DFT results

Within GGA-PBEsol, substitutional antimony on the lead site in trigonal PbSn₂S₃ in P3̄m1 (1 out of 4) (remark: doubtful) is found to have an energy of substitution of 1.30 eV. Substitutional silver on the gold site in trigonal FrAu₃Se₂ in P3̄m1 (1 out of 18) was studied in GGA-PBEsol, where its energy of substitution equals -0.05 eV. Within HSE, substitutional hafnium on the titanium site in Ti₂ZnN MAX phase (1 out of 16) is found to have an energy of substitution of 0.43 eV. Substitutional silicon on the gallium site (4-fold site) in orthorhombic SrFeGa₄ in Pmma (1 out of 16) was studied in PET-OMat-S (machine-learned potential) (remark: doubtful: a label or description may not fit the structure that was computed), where its energy of substitution equals -0.16 eV. Substitutional niobium on the tantalum site (site 3 of 3) in trigonal Ta₅Mo₄ in P3̄m1 (1 out of 20) was studied in r2SCAN+SOC (remark: doubtful: it includes the strain energy of another functional's geometry), where its energy of substitution equals 0.05 eV. Substitutional zinc on the germanium site (next to 4 Ni, 4 Pd and 1 Ti) in tetragonal TiPdNi₂Ge₂ in P4mm (1 out of 8) was studied in optB88-vdW (remark: doubtful: it includes the strain energy of another functional's geometry), where its energy of substitution equals 0.28 eV. Substitutional palladium on the silver site in monoclinic SrAgZn₂In in C2 (1 out of 5) was studied in vdW-DF3-opt2, where its energy of substitution equals -0.75 eV. Within MACE-MPA-0 (machine-learned potential), substitutional gallium on the aluminum site (next to 1 Ag, 6 Al and 5 Cu) in monoclinic Ag₃Cu₂Al₅ in Cm (1 out of 15) is found to have an energy of substitution of 0.13 eV. Within PET-OMat-S (machine-learned potential), substitutional iridium on the nickel site in tetragonal FePt₂Ni in P4/mmm (1 out of 8) is found to have an energy of substitution of 0.48 eV. Within DFT-LDA, Au substituting for Pt (site 4 of 4) in Pt9CuSn2 in P4/mmm (1 in 18) (remark: doubtful: it includes the strain energy of another functional's geometry) is found to have an energy of substitution of 0.26 eV. Within r2SCAN+rVV10, substitutional bismuth on the selenium site in rhombohedral Te₂Se in R3m (1 out of 16) (remark: doubtful: it includes the strain energy of another functional's geometry) is found to have an energy of substitution of 0.71 eV. Within r2SCAN+D3(BJ)-ATM, substitutional tellurium on the selenium site in monoclinic CuSeO₄ in C2/c (1 out of 6) is found to have an energy of substitution of -0.19 eV. Al substituting for Cu in KCuF3 in Pm-3m (1 in 7) was studied in HSE (remark: doubtful: the cells may differ in a second way, such as a distortion that only some of them made, so their differences needn't come from the stated change), where its energy of substitution equals -10.30 eV. Ca substituting for In in Ti3InN in Pm-3m (1 in 8) was studied in r2SCAN+D3(BJ)-ATM (remark: doubtful), where its energy of substitution equals 2.94 eV. Within MACE-MPA-0 (machine-learned potential), substitutional gallium on the germanium site (5-fold site) in tetragonal LaCoGe₃ in I4mm (1 out of 15) is found to have an energy of substitution of 0.11 eV. Substitutional gallium on the nickel site in hexagonal perovskite BaNiO₃ (1 out of 6) was studied in r²SCAN, where its energy of substitution equals -0.61 eV. Substitutional cadmium on the aluminum site (site 2 of 3) in triclinic ordered In₀.₂Ga₀.₂Al₀.₆P in P1 (1 out of 12) was studied in r²SCAN (remark: doubtful), where its energy of substitution equals 2.05 eV. Bi substituting for Pb in MgPbSn2Te4 in P2/m (1 in 4) was studied in r2SCAN+rVV10 (remark: doubtful: it includes the strain energy of another functional's geometry), where its energy of substitution equals 0.95 eV. Within r2SCAN+D3(BJ), Ge substituting for Si in Cu2ZnSiS4 in Pc (1 in 4) (remark: doubtful: it includes the strain energy of another functional's geometry) is found to have an energy of substitution of 0.99 eV. Substitutional magnesium on the manganese site in cubic TiMn₂ in Fd3̄m (1 out of 16) was studied in r2SCAN+rVV10 (remark: doubtful), where its energy of substitution equals 0.43 eV. Within MACE-MPA-0 (machine-learned potential), substitutional tungsten on the aluminum site (11-fold site) in trigonal Pt₂Al₃ in P3̄m1 (1 out of 27) is found to have an energy of substitution of 3.05 eV. Within PET-MAD-S 1.6 (machine-learned potential), substitutional cadmium on the tin site in hexagonal Ti₅Sn₃ in P6₃/mcm (1 out of 12) is found to have an energy of substitution of 1.62 eV. Bi substituting for Se (site 3 of 3) in Hf2SnSSe5 in Cm (1 in 30) was studied in r2SCAN+rVV10 (remark: doubtful: it includes the strain energy of another functional's geometry), where its energy of substitution equals 2.02 eV. Within r2SCAN+rVV10, substitutional ruthenium on the rhodium site in rhombohedral La₆RhCo in R3̄ (1 out of 4) is found to have an energy of substitution of 0.74 eV. Substitutional sulfur on the nitrogen site (site 1 of 4) in orthorhombic TiNbW₄N₆ in Pmm2 (1 out of 12) was studied in r²SCAN, where its energy of substitution equals 2.30 eV. Within PET-OMat-S (machine-learned potential), substitutional rhodium on the germanium site in monoclinic Ge₂N₂O in Cm (1 out of 12) is found to have an energy of substitution of 4.79 eV. Within GGA-PBEsol, substitutional mercury on the gallium site (site 1 of 5) in orthorhombic InGa₅P₂As₄ in Pmm2 (1 out of 10) is found to have an energy of substitution of 1.51 eV. Within DFT-LDA, substitutional hydrogen on the oxygen site in rhombohedral CdSnO₃ (1 out of 24) (remark: doubtful: it includes the strain energy of another functional's geometry) is found to have an energy of substitution of 4.17 eV. Within r²SCAN, substitutional tin on the indium site in a sheet of InS (1 out of 18) is found to have an energy of substitution of 1.65 eV. Substitutional indium on the germanium site in tetragonal Sr₂Ir₂GaGe in P4mm (1 out of 4) was studied in PET-MAD-S 1.6 (machine-learned potential), where its energy of substitution equals 0.93 eV. P substituting for O (next to 1 Hf, 2 La and 1 Sr) in SrLa2HfO6 in R3 (1 in 18) was studied in r2SCAN+D3(BJ)-ATM (remark: doubtful: it includes the strain energy of another functional's geometry), where its energy of substitution equals 6.56 eV. Within GGA-PBEsol, substitutional sulfur on the selenium site (next to 4 Sr and 2 Y) in tetragonal Sr₄YSe₅ in I4/m (1 out of 15) is found to have an energy of substitution of -0.24 eV.